Calculated properties

* GaAlAg2O4 [R-3m, rhombohedral], 1 + 1 superlattice: DFT-r2SCAN ΔE_f -1.80 eV per atom
* InSc3Se6 [R3, rhombohedral]: DFT-HSE06 ΔE_f -1.57 eV per atom
* Co2Mn2TiZr [P-4m2, tetragonal], 2 + 2 superlattice: WC density of states N(E) averaged over approximately E_F ± 0.4 eV 1.278 states/eV per atom, spin polarization near the Fermi level -8.24 %, largest atomic spin magnetic moment 0.937 μB
* InCuAgSc [F-43m, cubic]: DFT-r2SCAN density of states N(E) averaged over approximately E_F ± 0.4 eV 0.364 states/eV per atom